First-principles data

formula, symmetry, functional, remark, energy of mixing from Sc4InN5 and Ga4InN5 in the Immm structure [meV/atom]
orthorhombic ordered Sc0.4Ga0.4In0.2N, #71, GGA-PBEsol, doubtful: the cell and its end members may not have kept one structure, 34.89